W2N (#141), chlorine atoms randomly occupying nitrogen lattice sites, concentration 36% on the nitrogen sublattice, 12.0 per 100 sites overall, frozen ions, orientationally averaged; PBEsol + Kubo-Greenwood (remark: not checked against measurements; the lattice partly rebuilt itself on relaxing; a cell changed shape, which a film might not allow; not fully relaxed); residual resistivity: 187 μΩ cm; residual resistivity per defect concentration: 16 μΩ cm per % of sites
In-doped polar orthorhombic HfO2 (Pca2₁) with In on 6.25% of cation sites and charge-compensating vacancies on 1.56% of O sites, mechanically free, single SQS configuration Hf30In2O63, uniform polarization flip, spacer layers turn polar and polar layers turn into spacers; r2SCAN+rVV10 (remark: not checked against measurements; another path to the same state is lower); switching barrier: 95.5 meV per formula unit
an extra O atom in amorphous Al60Ti40, in one cell, at the highest saddle of the easiest endless path, with nearby atoms Al 1.83, Al 1.86, Ti 1.96, Ti 2.47 Å away, without zero-point energy; RPBE on rescaled r2SCAN geometries (remark: not checked against measurements; for H in metallic glasses such barriers are mostly above the measured ones; a learned potential made the glass); activation energy of permeation (per atom, from triplet O2 gas): -2.66 eV; activation energy of diffusion: 1.47 eV
Lu2Au (#62), r²SCAN geometry, b < a < c setting; r2SCAN + spin-orbit coupling + Boltzmann transport with a constant mean free path (remark: the same calculation in r2SCAN missed its lab check; the mean Hall coefficient's sign depends on the scattering that is assumed); ordinary weak-field Hall coefficient at 295 K (negative if electron-like) (field along a): 6.53 ×10⁻¹⁰ m³/C; ordinary weak-field Hall coefficient at 295 K (negative if electron-like) (field along b): -29.8 ×10⁻¹⁰ m³/C; ordinary weak-field Hall coefficient at 295 K (negative if electron-like) (field along c): 17.5 ×10⁻¹⁰ m³/C; ordinary weak-field Hall coefficient at 295 K (negative if electron-like) (averaged over directions): -1.92 ×10⁻¹⁰ m³/C